Computed values

Compound, Space group, Case, Method, Remark, Result
CrPd5Te, No. 123, "neutral antisite Pd on the Te sublattice (Pd_Te), 28-atom supercell", PBEsol+DMFT, not the ground state, largest lasting moment of a d shell in the paramagnet 4.304 μB; largest instantaneous moment of a d shell 4.398 μB
HfTa2TiO8, No. 8, -, PBEsol+DMFT, -, largest lasting moment of a d shell in the paramagnet 0.347 μB; largest instantaneous moment of a d shell 1.255 μB
TiAuZn2, No. 225, -, PBEsol+DMFT, -, largest lasting moment of a d shell in the paramagnet 0.652 μB; largest instantaneous moment of a d shell 1.902 μB; mass enhancement of the quasiparticles 1.494
CoTeI, C2/m, -, PBEsol+DMFT, -, largest lasting moment of a d shell in the paramagnet 0.000 μB; largest instantaneous moment of a d shell 1.349 μB
distrontium cuprate (Sr2CuO3), No. 71, -, PBEsol+DMFT, -, largest lasting moment of a d shell in the paramagnet 0.133 μB; largest instantaneous moment of a d shell 0.759 μB
Ca2Co3O8, No. 12, -, PBEsol+DMFT, -, largest lasting moment of a d shell in the paramagnet 0.988 μB; largest instantaneous moment of a d shell 1.565 μB
Ni2Cu7, P-62m, "neutral Cu vacancy (11-fold site), 27-atom cell", PBEsol+DMFT, -, largest lasting moment of a d shell in the paramagnet 0.217 μB; largest instantaneous moment of a d shell 0.973 μB
(100) TiCo3 surface, No. 139, 5.3 Å slab, PBEsol+DMFT, -, largest lasting moment of a d shell in the paramagnet 1.175 μB; largest instantaneous moment of a d shell 1.711 μB; mass enhancement of the quasiparticles 2.398
(10-10) D019 Fe3Ge surface, -, 4.4 Å slab, PBEsol+DMFT, -, largest lasting moment of a d shell in the paramagnet 1.990 μB; largest instantaneous moment of a d shell 2.443 μB
FeRh2S4, No. 141, -, PBEsol+DMFT, -, largest lasting moment of a d shell in the paramagnet 0.637 μB; largest instantaneous moment of a d shell 1.926 μB
magnesium boron nitride (Mg3BN3), No. 194, "Cr atom occupying a B lattice site (Cr_B), 1 of 8 replaced", PBEsol+DMFT, -, largest lasting moment of a d shell in the paramagnet 3.087 μB; largest instantaneous moment of a d shell 3.310 μB
Ni2H, No. 164, -, PBEsol+DMFT, -, largest lasting moment of a d shell in the paramagnet 0.203 μB; largest instantaneous moment of a d shell 1.013 μB
Ba2TaRuO6, Cmmm, -, PBEsol+DMFT, -, largest lasting moment of a d shell in the paramagnet 0.512 μB; largest instantaneous moment of a d shell 1.354 μB
Ni3Sb, No. 223, "Pb atom occupying a Sb lattice site (Pb_Sb), 1 of 8 replaced", PBEsol+DMFT, -, largest lasting moment of a d shell in the paramagnet 0.133 μB; largest instantaneous moment of a d shell 0.976 μB
Ru2Al3, No. 139, -, PBEsol+DMFT, -, largest lasting moment of a d shell in the paramagnet 0.028 μB; largest instantaneous moment of a d shell 1.364 μB
rhombohedral LaNiO3, -, -, PBEsol+DMFT, -, largest lasting moment of a d shell in the paramagnet 0.546 μB; largest instantaneous moment of a d shell 1.343 μB
FeAu2Ag6, No. 2, -, PBEsol+DMFT, -, largest lasting moment of a d shell in the paramagnet 2.760 μB; largest instantaneous moment of a d shell 2.846 μB
Co2FeSi, Fm-3m, "As substituting for Fe, 1 in 8", PBEsol+DMFT, -, largest lasting moment of a d shell in the paramagnet 2.511 μB; largest instantaneous moment of a d shell 2.716 μB
Ru3NiAl4, Pmmm, "Co substituting for Ni, 25% Co", PBEsol+DMFT, -, largest lasting moment of a d shell in the paramagnet 0.339 μB; largest instantaneous moment of a d shell 1.376 μB
Mo3VS6Se2, No. 8, -, PBEsol+DMFT, -, largest lasting moment of a d shell in the paramagnet 0.247 μB; largest instantaneous moment of a d shell 1.793 μB
TaCo2Al, No. 225, "Mo atom occupying a Ta lattice site (Mo_Ta), 1 of 8 replaced", PBEsol+DMFT, -, largest lasting moment of a d shell in the paramagnet 0.585 μB; largest instantaneous moment of a d shell 1.767 μB
rhombohedral Bi2Se3, R-3m, "Co substituting for Bi, 1 in 14", PBEsol+DMFT, -, largest lasting moment of a d shell in the paramagnet 0.074 μB; largest instantaneous moment of a d shell 1.284 μB
Co3IrAl4, Im-3m, -, PBEsol+DMFT, -, largest lasting moment of a d shell in the paramagnet 0.189 μB; largest instantaneous moment of a d shell 1.331 μB; mass enhancement of the quasiparticles 1.438
Ti3CrN4, No. 166, -, PBEsol+DMFT, -, largest lasting moment of a d shell in the paramagnet 1.816 μB; largest instantaneous moment of a d shell 2.385 μB